Al3Pd2Sc2 (space group C2/m); DFT-r2SCAN; resistivity times mean free path along worst axis: 26.0 ×10⁻¹⁶ Ω m²
La4RuPd (space group C2/c); DFT-r2SCAN; resistivity times mean free path along worst axis: 32.9 ×10⁻¹⁶ Ω m²; spin polarisation of current: -5 %
AuPt3Pd (space group C2/m); DFT-r2SCAN; resistivity times mean free path along worst axis: 15.2 ×10⁻¹⁶ Ω m²
AgRh2Y4 (space group R-3m); DFT-r2SCAN; resistivity times mean free path along worst axis: 15.5 ×10⁻¹⁶ Ω m²